First-principles data

crystal & system & method & remark & result \\
\hline
the aqueous cleavage of the Si-N bond of Si(NH2)3-NHSi(OH)3 (a cluster model of silicon nitride) by water (helped by H3PO4) & 3 further explicit waters, etchant at 1 mol/L, an alternative to the lowest path found, associative path & ωB97M-V/SMD//B3LYP-D4 & this method missed its lab check; ωB97M-V's Si-N barriers are far below those from measured etch rates & Δ‡G at 25 °C (greatest increase from the reactants or any preceding local minimum) 50.6 kJ mol⁻¹ \\
aqueous-phase rupture of the Ti–N linkage in Ti(OH)$_{3}$-NHTi(OH)$_{3}$, a molecular model of surface-oxidised titanium nitride, by H$_{2}$O$_{2}$ whose O–O bond stays unbroken & 3 additional explicit water molecules, 1 M etchant, pathway in which the metal first binds the incoming group & r2SCAN-D4/SMD//B3LYP-D4 & this method missed its lab check; the metal has fewer neighbors than in many solids, so may react far more easily than its film; the metal may hold too few waters; ωB97M-V's barriers on metals are below measured ones; forms with a further bridge, which can be much lower, were left out & Δ‡G at 25 °C (greatest increase from the reactants or any preceding local minimum) 43.0 kJ mol⁻¹; log10 of the pseudo-first-order Eyring rate constant per bond in s⁻¹ at 25 °C and 1 mol/L etchant 5.3 \\
aqueous Si-Si bond breaking by H2O with the aid of 1,2-diaminoethane for silicon modeled as a Si(SiH$_{3}$)F$_{2}$-SiH$_{3}$ cluster & 3 additional explicit water molecules, 1 M etchant, associative mechanism & LC-ωPBE-D3(BJ)/SMD//B3LYP-D4 & this method missed its lab check & Δ‡G at 25 °C (greatest increase from the reactants or any preceding local minimum) 49.2 kJ mol⁻¹; log10 of the pseudo-first-order Eyring rate constant per bond in s⁻¹ at 25 °C and 1 mol/L etchant 4.2 \\
reaction of the F⁻ anion with GeH(SiH$_{3}$)$_{2}$–SiH$_{3}$ (model compound for SiGe) that cleaves the Ge–Si linkage in water & explicit solvation by 3 further H2O, 1 mol dm⁻³ etchant, direct mechanism involving no adduct, as an alternative to the lowest route found & ωB97M-V/C-PCM//B3LYP-D4 & this method missed its lab check; rough, as a constrained structure stands in for a saddle; ωB97M-V's barriers for Ge and SiGe are far above those from measured etch rates & Δ‡G at 25 °C (greatest increase from the reactants or any preceding local minimum) 177.5 kJ mol⁻¹ \\
F⁻-induced scission of the Si-Br bond of the halogen-etched Si model cluster SiH(SiH$_{3}$)$_{2}$-Br in water & 3 additional explicit water molecules, 1 M etchant, associative mechanism & ωB97M-V/SMD//B3LYP-D4 & this method missed its lab check; rough, as its top isn't a saddle & Δ‡G at 25 °C (greatest increase from the reactants or any preceding local minimum) 32.4 kJ mol⁻¹; log10 of the pseudo-first-order Eyring rate constant per bond in s⁻¹ at 25 °C and 1 mol/L etchant 7.1; base-10 logarithm of the second-order rate constant per bond in L/(mol·s) from the Eyring equation at 25 °C and infinite dilution 7.1 \\
HF-induced Si–Si bond scission in the silicon model cluster Si(OH)$_{3}$–SiH$_{3}$ in the aqueous phase & 1 further explicit water, etchant at 1 mol/L, associative path & r2SCAN-D4/SMD//B3LYP-D4 & this method missed its lab check & Δ‡G at 25 °C (greatest increase from the reactants or any preceding local minimum) 92.1 kJ mol⁻¹; log10 of the pseudo-first-order Eyring rate constant per bond in s⁻¹ at 25 °C and 1 mol/L etchant -3.3 \\
reaction in which H$_{2}$O$_{2}$ oxidizes the Ge–Si bond of Ge(OSiH$_{3}$)$_{2}$(SiH$_{3}$)-SiH$_{3}$, a molecular model of SiGe underneath its native oxide, in water & stepwise oxidation mechanism, 3 additional explicit waters, etchant concentration 1 mol/L & LC-ωPBE-D3(BJ)/SMD//B3LYP-D4 & this method missed its lab check; ωB97M-V's barriers for Ge and SiGe are far above those from measured etch rates & Δ‡G at 25 °C (greatest increase from the reactants or any preceding local minimum) 114.1 kJ mol⁻¹; log10 of the pseudo-first-order Eyring rate constant per bond in s⁻¹ at 25 °C and 1 mol/L etchant -7.2 \\
aqueous cleavage of the Ge-Ge bond of GeH2(GeH3)-GeH3 (a cluster model of germanium) by HO2⁻ (keeping its O-O bond) & extra explicit waters: 3, etchant: 1 M, mechanism: associative, path: alternative to the lowest found & LC-ωPBE-D3(BJ)/SMD//B3LYP-D4 & this method missed its lab check; rough, as a constrained structure stands in for a saddle; ωB97M-V's barriers for Ge and SiGe are far above those from measured etch rates & Δ‡G at 25 °C (greatest increase from the reactants or any preceding local minimum) 118.7 kJ mol⁻¹ \\
aqueous cleavage of the Si-O bond of Si(OH)3-OH by F⁻ with NH4⁺ & associative route in 1 M pre-associated etchant with 3 extra explicit solvent waters & ωB97M-V/C-PCM//B3LYP-D4 & this method missed its lab check & Δ‡G at 25 °C (greatest increase from the reactants or any preceding local minimum) 45.7 kJ mol⁻¹; base-10 logarithm of the per-bond Eyring rate in s⁻¹ at 25 °C and a pre-associated etchant concentration of 1 mol L⁻¹ 4.8 \\
aqueous cleavage of the Si-O bond of Si(CH3)-O at a corner of the cage Si4O6, whose other corners bear H (a cluster model of a low-k organosilicate) by HF2⁻ & 3 additional explicit water molecules, 1 M etchant, associative mechanism & ωB97M-V/C-PCM//B3LYP-D4 & this method missed its lab check & Δ‡G at 25 °C (greatest increase from the reactants or any preceding local minimum) 50.8 kJ mol⁻¹; log10 of the pseudo-first-order Eyring rate constant per bond in s⁻¹ at 25 °C and 1 mol/L etchant 3.9 \\
the aqueous cleavage of the Ge-Si bond of GeH2(SiH3)-SiH3 (a cluster model of SiGe) by F⁻ & 3 further explicit waters, etchant at 1 mol/L, direct path with no adduct & r2SCAN-D4/SMD//B3LYP-D4 & this method missed its lab check; ωB97M-V's barriers for Ge and SiGe are far above those from measured etch rates & Δ‡G at 25 °C (greatest increase from the reactants or any preceding local minimum) 174.2 kJ mol⁻¹; log10 of the pseudo-first-order Eyring rate constant per bond in s⁻¹ at 25 °C and 1 mol/L etchant -17.7 \\
Si-Si bond cleavage in SiH$_{2}$(OH)-SiH$_{2}$SiH$_{3}$ (a cluster model of silicon) by F⁻ in aqueous solution & 3 additional explicit water molecules, 1 M etchant, associative mechanism & LC-ωPBE-D3(BJ)/SMD//B3LYP-D4 & this method missed its lab check & Δ‡G at 25 °C (greatest increase from the reactants or any preceding local minimum) 71.3 kJ mol⁻¹; log10 of the pseudo-first-order Eyring rate constant per bond in s⁻¹ at 25 °C and 1 mol/L etchant 0.3 \\